Calculated properties

P-for-Ni substitution in amorphous Ni60Nb40, mean over sites by RPBE on r²SCAN geometries (remark: the same calculation in r2SCAN missed its lab check; a learned potential made the glass; some hops differ from the host atom's; only 2 sites gave a value; sites were chosen for an easy hop of the host's atom) => activation energy offset from nickel self-diffusion by vacancy hopping (migration energy difference minus vacancy binding energy) -0.21 eV
Ga-for-Ni substitution in amorphous Ni60Nb40, mean over sites by RPBE on r²SCAN geometries (remark: the same calculation in r2SCAN missed its lab check; a learned potential made the glass; only 2 sites gave a value; sites were chosen for an easy hop of the host's atom) => activation energy offset from nickel self-diffusion by vacancy hopping (migration energy difference minus vacancy binding energy) -0.31 eV